Computed values

G0W0 with the Bethe-Salpeter equation (from r2SCAN) run on Cs2HfO3 in Cmcm finished: calculated optical band gap (G0W0-BSE) = 5.36 eV, lowest zero-momentum exciton energy EX (G0W0/BSE) = 5.38 eV, calculated Eb of the optical-gap exciton = 0.80 eV